Simulation summary

We ran r2SCAN on interstitial-site C at the 22° asymmetric boundary joining (10 -9 -1 7) and (5 -11 6 7) grain surfaces in Ru (hcp) (ML-potential energy ranking 74 of 101 (1 = lowest energy), solute loading 0.84 atoms per nm²) (remark: not checked against measurements) and found that its E_seg relative to the most stable site in bulk Ru (negative if bound) is -0.39 eV.